| Compound | Space group | System | Functional | Remark | Result |
|---|---|---|---|---|---|
| ordered InP0.4As0.4Sb0.2 | Cm, no. 8 | neutral V(In) (site 5 of 5), 30-atom host supercell | DFT-PBE | doubtful: the moment doesn't fit the electron count, so bands are partly filled on this k-mesh | net spin moment of the cell 0.556 μB; largest spin moment on one atom 0.191 μB |
| InAl6P7 | Cm | neutral Al vacancy (site 3 of 6), 42-atom cell | DFT (LDA) | doubtful | net spin moment of the cell 0.153 μB; largest spin moment on one atom 0.014 μB |
| ordered Ge0.75Si0.25 | P-1, no. 2 | neutral H(i), 32-atom host supercell | TASK | doubtful: the moment doesn't fit the electron count, so bands are partly filled on this k-mesh | net spin moment of the cell 0.833 μB; largest spin moment on one atom 0.110 μB |
| Ga4TeSe2S | P3m1 | Pb substituting for Ga (site 2 of 4), 1 in 16 | r2SCAN+D3(BJ) | doubtful: the moment doesn't fit the electron count, so bands are partly filled on this k-mesh | net spin moment of the cell 0.556 μB; largest spin moment on one atom 0.088 μB |
| Ta2O5 | Cmmm, no. 65 | N(O) (site 2 of 3), x_N = 5% | mBJ | - | net spin moment of the cell 1 μB; largest spin moment on one atom 0.600 μB |
| ordered SnS1.75Se0.25 | R3m, no. 160 | As(S) (site 2 of 3), x_As = 7.14% | DFT-PBE | doubtful | net spin moment of the cell 0.334 μB; largest spin moment on one atom 0.083 μB |
| Ge3Si6C | Cm, no. 8 | neutral H(i), 30-atom host supercell | DFT-PBE | doubtful | net spin moment of the cell 0.000 μB; largest spin moment on one atom 0.000 μB |
| ordered Sn0.75Ge0.25O2 | P2, no. 3 | In(Sn) (site 1 of 3), 1/6 substitution | DFT-PBEsol | - | net spin moment of the cell 1 μB; largest spin moment on one atom 0.150 μB |
| ordered Sc0.5Al0.5N | R3m, no. 160 | neutral Al(i), 28-atom host supercell | DFT-PBEsol | doubtful: the moment doesn't fit the electron count, so bands are partly filled on this k-mesh | net spin moment of the cell 0.794 μB; largest spin moment on one atom 0.095 μB |
| 4H-SiC | P63mc, no. 186 | N(C) (site 2 of 2), 1/16 substitution | DFT-PBEsol | doubtful | net spin moment of the cell 0.181 μB; largest spin moment on one atom 0.011 μB |
| 6H-ZnS | - | neutral Zn(S) (site 1 of 3), 36-atom host supercell | optB88-vdW | doubtful: the moment doesn't fit the electron count, so bands are partly filled on this k-mesh | net spin moment of the cell 1.859 μB; largest spin moment on one atom 0.242 μB |
| RbK2Cl3 | I4/mmm, no. 139 | S(Cl) (next to 2 K and 4 Rb), 1/15 substitution | DFT-PBEsol | - | net spin moment of the cell 1 μB |
| NbTaMgO6 | P-421m, no. 113 | neutral Ta(Mg), 36-atom host supercell | hybrid DFT (HSE06) | doubtful | net spin moment of the cell 3 μB |
| β-Si3N4 | - | neutral V(N) (site 2 of 2), 28-atom host supercell | DFT-PBEsol | - | net spin moment of the cell 0.999 μB; largest spin moment on one atom 0.101 μB |
| SnSb2Te4 | - | neutral Sb-on-Sn antisite in a sheet, 28-atom cell | DFT-PBE | doubtful: the moment doesn't fit the electron count, so bands are partly filled on this k-mesh | net spin moment of the cell 0.647 μB; largest spin moment on one atom 0.056 μB |
| ordered MoSTe0.5Se0.5 | P3m1, no. 156 | neutral Mo(Se) (site 2 of 2), 36-atom host supercell | rev-vdW-DF2 | - | net spin moment of the cell 1.982 μB; largest spin moment on one atom 1.544 μB |